Calculated properties

At the HSE06 level, Fe2Se3S [Pm] shows a high-frequency dielectric constant ε∞ of 11.9, an index of refraction (n) of 3.45, a Δn of 0.535, a normal-incidence reflectivity from ε∞ of 0.303 and an electronic polarisability of 17.6 Å³ per formula unit.

At the r2SCAN level, BaSm2PdO5 [P4/mbm] shows a high-frequency dielectric constant ε∞ of 5.17, a lattice contribution to the permittivity ε_latt of 17.8, an index of refraction (n) of 2.27, a Δn of 0.114, a normal-incidence reflectivity from ε∞ of 0.151 and an electronic polarisability of 18.2 Å³ per formula unit.

According to HSE06, strontium orthogermanate [Fddd] has a high-frequency dielectric constant ε∞ of 2.93, an index of refraction (n) of 1.71, a Δn of 0.016, a normal-incidence reflectivity from ε∞ of 0.069 and an electronic polarisability of 10.5 Å³ per formula unit.

According to HSE06, InAlO3 [Pnma] has a high-frequency dielectric constant ε∞ of 3.85, an index of refraction (n) of 1.96, a Δn of 0.028, a normal-incidence reflectivity from ε∞ of 0.106 and an electronic polarisability of 5.69 Å³ per formula unit.

According to r2SCAN, lanthanum disilicate [P1] has a high-frequency dielectric constant ε∞ of 3.42, a lattice contribution to the permittivity ε_latt of 9.91, an index of refraction (n) of 1.85, a Δn of 0.033, a normal-incidence reflectivity from ε∞ of 0.089 and an electronic polarisability of 15.7 Å³ per formula unit. As measured, La2Si2O7 (phase not stated) has a refractive index of 1.762 (at 589 nm, greatest principal value).

According to r2SCAN, lithium peroxide [Pnma] has a high-frequency dielectric constant ε∞ of 2.74, a lattice contribution to the permittivity ε_latt of 5.73, an index of refraction (n) of 1.65, a Δn of 0.308, a normal-incidence reflectivity from ε∞ of 0.061 and an electronic polarisability of 2.82 Å³ per formula unit.

According to HSE06, SrMgO2 [Pnma] has a high-frequency dielectric constant ε∞ of 3.21, an index of refraction (n) of 1.79, a Δn of 0.007, a normal-incidence reflectivity from ε∞ of 0.080 and an electronic polarisability of 5.59 Å³ per formula unit.

According to HSE06, NbTeS4 [P-1] has a high-frequency dielectric constant ε∞ of 9.56, an index of refraction (n) of 3.09, a Δn of 1.371, a normal-incidence reflectivity from ε∞ of 0.261 and an electronic polarisability of 25.4 Å³ per formula unit.

According to r2SCAN and r2SCAN+rVV10, PbMo2O5(SeO3)2 [P-1] has a high-frequency dielectric constant ε∞ of 4.32, a lattice contribution to the permittivity ε_latt of 13.6, an index of refraction (n) of 2.08, a Δn of 0.373, a normal-incidence reflectivity from ε∞ of 0.123 and an electronic polarisability of 29.2 Å³ per formula unit.

According to HSE06, Ba2PdPtO6 [P-3m1] has a high-frequency dielectric constant ε∞ of 4.80, an index of refraction (n) of 2.19, a Δn of 0.615, a normal-incidence reflectivity from ε∞ of 0.139 and an electronic polarisability of 20.1 Å³ per formula unit.

According to r2SCAN+rVV10 and HSE06, americium(II) iodide [P21/c] has a high-frequency dielectric constant ε∞ of 4.83, a lattice contribution to the permittivity ε_latt of 3.62, an index of refraction (n) of 2.20, a Δn of 0.073, a normal-incidence reflectivity from ε∞ of 0.140 and an electronic polarisability of 15.7 Å³ per formula unit.

At the HSE06 level, BaZnGaF7 [P21/c] shows a high-frequency dielectric constant ε∞ of 2.29, an index of refraction (n) of 1.51, a Δn of 0.018, a normal-incidence reflectivity from ε∞ of 0.042 and an electronic polarisability of 9.39 Å³ per formula unit.